According to r2SCAN, MnFeIr6 (P4/mmm, tetragonal) has a Mn 3d orbital occupancy per atom of 5.6, a normalized first moment of the occupied Mn 3d projected density of states about E_F of -2.99 eV, a Fe 3d orbital occupancy per atom of 6.5, a normalized first moment of the occupied Fe 3d projected density of states about E_F of -3.53 eV, an Ir 5d orbital occupancy per atom of 7.9 and a normalized first moment of the occupied Ir 5d projected density of states about E_F of -3.53 eV.

At the r2SCAN level, LaRhSn2 (Cmcm, orthorhombic) shows a Sn 5s orbital occupancy per atom of 1.4, a normalized first moment of the occupied Sn 5s projected density of states about E_F of -7.62 eV, a Sn 5p orbital occupancy per atom of 2.6 and a normalized first moment of the occupied Sn 5p projected density of states about E_F of -2.93 eV.

According to r2SCAN, ZrCu4ZnAl2 (R-3m, rhombohedral) has a Zr 4d orbital occupancy per atom of 3.3, a normalized first moment of the occupied Zr 4d projected density of states about E_F of -2.03 eV, a Cu 3d orbital occupancy per atom of 9.7, a normalized first moment of the occupied Cu 3d projected density of states about E_F of -3.56 eV, a Zn 3d orbital occupancy per atom of 10 and a normalized first moment of the occupied Zn 3d projected density of states about E_F of -7.76 eV.

According to r²SCAN+rVV10, Cu2GeTe2Se (Imm2, orthorhombic) has a Cu 3d orbital occupancy per atom of 9.8, a normalized first moment of the occupied Cu 3d projected density of states about E_F of -2.60 eV, a Ge 4s orbital occupancy per atom of 1.5, a normalized first moment of the occupied Ge 4s projected density of states about E_F of -9.18 eV, a Ge 4p orbital occupancy per atom of 2.3 and a Te 5s orbital occupancy per atom of 1.8.

According to r2SCAN, Zn2InSn2 (P4/mbm) has a Zn 3d orbital occupancy per atom of 10, a normalized first moment of the occupied Zn 3d projected density of states about E_F of -7.75 eV, an In 5s orbital occupancy per atom of 1.5, a normalized first moment of the occupied In 5s projected density of states about E_F of -4.99 eV, an In 5p orbital occupancy per atom of 2.1 and a normalized first moment of the occupied In 5p projected density of states about E_F of -4.02 eV.

At the r2SCAN level, BaPtCuSb2 (P4/nmm, tetragonal) shows a Ba 5p orbital occupancy per atom of 6.0, a normalized first moment of the occupied Ba 5p projected density of states about E_F of -13.54 eV, a Pt 5d orbital occupancy per atom of 9.1, a normalized first moment of the occupied Pt 5d projected density of states about E_F of -3.61 eV, a Cu 3d orbital occupancy per atom of 9.8 and a normalized first moment of the occupied Cu 3d projected density of states about E_F of -2.76 eV.

At the r2SCAN level, Pd6ZnSi (I4/mmm) shows a Pd 4d orbital occupancy per atom of 9.4, a normalized first moment of the occupied Pd 4d projected density of states about E_F of -2.92 eV, a Zn 3d orbital occupancy per atom of 10, a normalized first moment of the occupied Zn 3d projected density of states about E_F of -7.66 eV, a Si 3p orbital occupancy per atom of 2.8 and a normalized first moment of the occupied Si 3p projected density of states about E_F of -4.89 eV.

At the r2SCAN level, NaAu(SO4)2 (P21/c, monoclinic) shows an Au 5d orbital occupancy per atom of 8.9, a band center ε_5d − E_VBM of occupied Au states of -3.25 eV, a S 3p orbital occupancy per atom of 1.3, a band center ε_3p − E_VBM of occupied S states of -6.11 eV, an O 2p orbital occupancy per atom of 4.8 and a band center ε_2p − E_VBM of occupied O states of -3.07 eV.

According to r2SCAN, KNbO(P2O7) (P21/c, monoclinic) has a K 3p orbital occupancy per atom of 6.0, a band center ε_3p − E_VBM of occupied K states of -10.44 eV, a Nb 4d orbital occupancy per atom of 2.6, a band center ε_4d − E_VBM of occupied Nb states of -3.35 eV, a P 3p orbital occupancy per atom of 1.1 and a band center ε_3p − E_VBM of occupied P states of -5.03 eV.

According to r2SCAN, ScMgZrAg (P4mm, tetragonal) has a Sc 3d orbital occupancy per atom of 1.9, a normalized first moment of the occupied Sc 3d projected density of states about E_F of -0.89 eV, a Zr 4d orbital occupancy per atom of 3.4, a normalized first moment of the occupied Zr 4d projected density of states about E_F of -0.90 eV, an Ag 4d orbital occupancy per atom of 9.8 and a normalized first moment of the occupied Ag 4d projected density of states about E_F of -5.09 eV.

According to r2SCAN, Ba3GeO4 (Pmn21, orthorhombic) has an O 2p orbital occupancy per atom of 5.3 and a band center ε_2p − E_VBM of occupied O states of -1.97 eV.

According to r²SCAN+U+rVV10, NaLiMn2Br6 (R3, rhombohedral) has a Mn 3d orbital occupancy per atom of 5.2, a band center ε_3d − E_VBM of occupied Mn states of -3.02 eV, a Br 4p orbital occupancy per atom of 5.7 and a band center ε_4p − E_VBM of occupied Br states of -1.63 eV.

According to r2SCAN, Tb5DyN6 (C2/m, monoclinic) has a Tb 5d orbital occupancy per atom of 1.5, a band center ε_5d − E_VBM of occupied Tb states of -2.01 eV, a Dy 5d orbital occupancy per atom of 1.4, a band center ε_5d − E_VBM of occupied Dy states of -2.00 eV, a N 2p orbital occupancy per atom of 4.1 and a band center ε_2p − E_VBM of occupied N states of -1.81 eV.

According to r2SCAN, La2NiRh3As4 (P-4m2, tetragonal) has a La 5d orbital occupancy per atom of 2.2, a normalized first moment of the occupied La 5d projected density of states about E_F of -2.75 eV, a La 4f orbital occupancy per atom of 0.2, a normalized first moment of the occupied La 4f projected density of states about E_F of -1.88 eV, a Ni 3d orbital occupancy per atom of 8.9 and a normalized first moment of the occupied Ni 3d projected density of states about E_F of -1.66 eV.

At the r2SCAN level, Lu(SeO3)Cl (Pnma) shows a Cl 3p orbital occupancy per atom of 5.5, a band center ε_3p − E_VBM of occupied Cl states of -1.24 eV, an O 2p orbital occupancy per atom of 4.9 and a band center ε_2p − E_VBM of occupied O states of -2.52 eV.

According to r²SCAN+rVV10, Cs3AsO3S (P21/m, monoclinic) has a Cs 5p orbital occupancy per atom of 5.9, a band center ε_5p − E_VBM of occupied Cs states of -7.04 eV, an As 4s orbital occupancy per atom of 0.6, a band center ε_4s − E_VBM of occupied As states of -8.19 eV, an As 4p orbital occupancy per atom of 1.6 and a band center ε_4p − E_VBM of occupied As states of -4.69 eV.